[r²SCAN ΔSCF with a full core hole] oxygen-bridged dimer F-Si(O)-O-Si-CH3 strained by +1%: oxygen 1s binding-energy shift ΔE_B = -0.55 eV, Si 2p CLS (left atom) = 2.33 eV, Si 2p XPS shift of the right-hand atom = 1.08 eV
[VASP (PBE, initial state)] H3CO–Si(O)–O–Si–Br dimers at +1% strain: oxygen 1s binding-energy shift ΔE_B = -0.42 eV, Si 2p CLS (left atom) = 0.72 eV, Si 2p XPS shift of the right-hand atom = 1.05 eV